{"compound": "MgIrGa", "space_group": "I4mm, tetragonal", "method": "r2SCAN", "number of 5d electrons per iridium atom in filled states": 8.3, "DOS-weighted average of E − EF over occupied Ir 5d states [eV]": -3.17, "number of 4s electrons per gallium atom in filled states": 1.3, "DOS-weighted average of E − EF over occupied Ga 4s states [eV]": -7.15, "number of 4p electrons per gallium atom in filled states": 2.6, "DOS-weighted average of E − EF over occupied Ga 4p states [eV]": -4.05}
{"compound": "Rb3NaSc2Cl9", "space_group": "P-3m1, trigonal", "method": "r²SCAN+rVV10", "site-projected magnetic moment of Sc [Bohr magnetons]": 0.33}
{"compound": "CaAuGa6", "space_group": "P4/mmm, tetragonal", "method": "r2SCAN", "modulus of rigidity (G) [GPa]": 12.7, "Young modulus [GPa]": 35.8, "Poisson coefficient": 0.41, "mass per unit volume [g/cm3]": 6.98, "bulk modulus (K) [GPa]": 66.3, "AU": 1.1}
{"compound": "Ca2Cu4GeAs3", "space_group": "P-4m2", "method": "r2SCAN", "stiffness matrix element C11 [GPa]": 133, "stiffness matrix element C12 [GPa]": 59.9, "stiffness matrix element C13 [GPa]": 64.3, "stiffness matrix element C33 [GPa]": 150, "stiffness matrix element C44 [GPa]": 26.0, "stiffness matrix element C66 [GPa]": 37.6}